DFT results

C20H18 in C2 by r2SCAN+rVV10 -> E_form 0.00 eV per atom
RhHfAs in Pnma by DFT (r2SCAN) -> reflectance at a wavelength of 450 nm 50 %, reflectance at a wavelength of 550 nm 49 %, reflectance at a wavelength of 633 nm 54 %, reflectance at a wavelength of 650 nm 54 %
K2CrI4 in I4/mmm by r2SCAN+U+rVV10 -> DOS at E_F with SOC 0.11 per eV per atom
AuAgCa4N2 in Amm2 by DFT (r2SCAN) -> CIE L* 73, CIELAB a* -1, colour coordinate b* 0.00, CIELAB chroma 1
Pt2PdRhBa8 in Cmmm by DFT (r2SCAN) -> Pt 5d orbital occupancy per atom 9.5, occupied Pt 5d band center relative to the Fermi level -2.76 eV
RbSb2Cl7 in P-1 by r2SCAN+rVV10 -> effective mass of electrons 1.40 m0
FeNi9Zn2 in P4/mmm by DFT (r2SCAN) -> net magnetization 0.66 μ_B/atom
Ti3Hf in Pmmn by DFT (r2SCAN) -> Hf-5d N(E_F) per eV per Hf atom 0.41, Ti-3d N(E_F) per eV per Ti atom 0.87
Np2K3RbSe6 in C2/m by r2SCAN+rVV10 -> average Bader volume of Rb 26.7 Å^3, average Bader volume of K 22.6 Å^3, average Bader volume of Np 21.0 Å^3, average Bader volume of Se 40.1 Å^3
PtSe2 in Pbca by r2SCAN+rVV10 shifted to the HSE06 gap -> n(0) 3.21, electronic dielectric constant 10.3, real refractive index (589 nm) 3.86, long-wavelength birefringence 0.719, birefringence Δn at 589 nm 0.941, absorption threshold for vertical transitions at α = 1 μm⁻¹ 2.11 eV
InAg7Mg2Sb2 in Cmmm by DFT (r2SCAN) -> Ag-4d N(E_F) per eV per Ag atom 0.035, In-5s N(E_F) per eV per In atom 0.15, In-5p N(E_F) per eV per In atom 0.35, Sb-5s N(E_F) per eV per Sb atom 0.018, Sb-5p N(E_F) per eV per Sb atom 0.42
GaPt2MgSr in I-4m2 by DFT (r2SCAN) -> DOS at E_F with SOC 0.41 per eV per atom
VBaCsS4 in P2_1/m by r2SCAN+rVV10 shifted to the HSE06 gap -> refractive index at 589 nm at 35° to the c axis 2.38, refractive index n_b at 589 nm 2.54, n (λ = 589 nm, E at 15° to a) 2.56
Al14Ru in P4_2/mnm, Mössbauer hyperfine parameters of 99Ru by DFT (r2SCAN) -> ruthenium isomer shift referenced to metallic ruthenium -0.35 mm/s, quadrupole coupling eQV_zz at the Ru site 0.11 mm/s, zz component of the Ru electric-field-gradient tensor in its principal axis system 1.37 ×10²¹ V/m², η of the EFG at Ru 0.30
Co4TiGe6 in I-42m by DFT (r2SCAN) -> ρλ figure of merit along the worst transport axis 28.1 ×10⁻¹⁶ Ω m²
Zn4Cu2Pd in I4/mmm by DFT (r2SCAN) -> V/N 14.3 Å^3/atom